Calculated properties

Zn$_{3}$(VO)$_{2}$(PO$_{4}$)$_{4}$ (space group Fmm2) was studied in r2SCAN meta-GGA, where its formation energy equals -2.24 eV per atom.
Within r2SCAN meta-GGA, Rb$_{2}$Pb$_{4}$O$_{7}$ (space group P$\bar{1}$) is found to have a formation energy of -1.27 eV per atom.